Compound	Case	Functional	Remark	Result
a free-standing (110) film of 8 cation layers cut from monoclinic (P21/c) HfO2	with 1 NH3 taken up on each face per 38 Å² cell	one-shot HSE06 on r2SCAN+rVV10 orbitals and geometries	not checked against measurements; the lowest empty level may be a vacuum state; sensitive to the arrangement of H; the k-mesh can miss a band edge	electron affinity (mean of both faces) 0.59 eV; calculated band gap (counting any surface states) 4.95 eV
freestanding (110)-oriented monoclinic ZrO₂ (P21/c) thin film with a thickness of 8 cation layers	with 1 NH3 taken up on each face per 39 Å² cell	r2SCAN+rVV10	not checked against measurements; sensitive to the arrangement of H; the k-mesh can miss a band edge	electron affinity (from the bulk band edge, mean of both faces) 0.73 eV
unsupported 8-cation-layer (110) slab cleaved from ferroelectric o-Hf₀.₅Zr₀.₅O₂ (Pca21)	polar axis c, Hf and Zr in alternate planes, at -3% biaxial strain, bare	r2SCAN+rVV10	not checked against measurements; it may have no barrier to the lower form; only metastable; the k-mesh can miss a band edge	electron affinity (from the bulk band edge, mean of both faces) 1.48 eV